Simulation summary

DFT-r2SCAN run on Au4Mg7Sr3 [C2/m, #12] finished: average Bader volume of Sr = 20.5 Å^3, average Bader volume of Mg = 12.0 Å^3, average Bader volume of Au = 49.4 Å^3
DFT-r2SCAN run on Al4MgSc5 [P4/mmm, #123] finished: per-atom electron population of the occupied Sc(3d) states = 2.0, EF-referenced center of mass of the occupied Sc 3d partial DOS = -1.64 eV, per-atom electron population of the occupied Al(3p) states = 2.4, EF-referenced center of mass of the occupied Al 3p partial DOS = -2.62 eV
DFT-r2SCAN run on Ir3Rh3Mg2B4 [Pm, #6] finished: elastic stiffness C44 = 124 GPa, elastic stiffness C55 = 94.8 GPa, elastic stiffness C66 = 101 GPa, elastic stiffness C15 = -1.6 GPa, elastic stiffness C25 = 0.2 GPa, elastic stiffness C35 = -1.3 GPa
DFT-r2SCAN run on CeBi2NpO8 [P-1] finished: Np spin moment magnitude (with SOC) = 0.89 Bohr magnetons, spin contribution to the total magnetic moment with SOC = 0.93 μB per formula unit
DFT-HSE06 run on MnPbCs2F6 [Fm-3m, #225] finished: calculated Eg = 4.85 eV
DFT-r2SCAN run on SnIn5Y6 [Immm, #71] finished: L* = 82, CIELAB a* = 0.00, CIELAB b* (+ yellow, − blue) = -1, CIE 1976 a,b chroma = 1
DFT-r2SCAN run on AuMnCr2N [Pmm2, #25] finished: G = 86.8 GPa, E = 217 GPa, Poisson's coefficient ν = 0.25, crystal density = 9.45 g/cc, K = 143 GPa, universal anisotropy = 0.07
r²SCAN+rVV10 run on RuNaKCl6 [P-31c, #163] finished: principal component of the electric field gradient at the potassium site = -0.43 ×10²¹ V/m², EFG asymmetry (K) = 0.55, absolute value of eQV_zz/h at the potassium nucleus = 0.632 MHz, highest nuclear quadrupole resonance frequency of potassium = 0.332 MHz, principal component of the electric field gradient at the sodium site = 0.42 ×10²¹ V/m², EFG asymmetry (Na) = 0.13
DFT-r2SCAN run on Sn2Al3CrY3 [P-62m, #189] finished: plasma frequency = 2.53 eV, rms Fermi velocity ⟨v_F²⟩^(1/2) = 4.82 ×10⁵ m/s, product of resistivity and mean free path = 37.9 ×10⁻¹⁶ Ω m², smallest principal plasma frequency = 2.37 eV, ωp,max = 2.83 eV, resistivity × MFP along the best axis = 32.8 ×10⁻¹⁶ Ω m²
DFT-r2SCAN run on Pr3Si6N11 [P4bm, #100] (remark: 4f levels left out) finished: pressure derivative of the band gap = 2.1 meV/GPa, calculated band-gap deformation potential dE_g/d ln V = -0.35 eV, calculated direct-gap volume deformation potential aV = -0.35 eV, K = 162 GPa
DFT-r2SCAN run on Ni2Sc3Ge3 [Cmcm, #63] finished: Ni–Ge nearest-neighbor distance = 2.33 Å, Sc–Ge nearest-neighbor distance = 2.81 Å
r²SCAN+rVV10 run on TlCu2PdCl8 [P-1] finished: formation energy from the elements = -0.76 eV atom⁻¹
r²SCAN+U run on CsMo2O2(PO4)(P2O7) [P21] finished: average Bader volume of Cs = 35.4 Å^3, average Bader volume of Mo = 9.8 Å^3, average Bader volume of P = 2.8 Å^3, average Bader volume of O = 16.3 Å^3
DFT-r2SCAN run on HfMo3Mn8 [P3m1] finished: Fermi-level DOS including spin-orbit effects = 0.69 per eV per atom
DFT-r2SCAN run on In6Zr5 [Immm, #71] finished: L* = 77, CIELAB a* = 1, CIELAB b* (+ yellow, − blue) = 2, CIE 1976 a,b chroma = 2
DFT-HSE06 run on PbTlSCl [P3m1, #156] finished: calculated Eg = 1.43 eV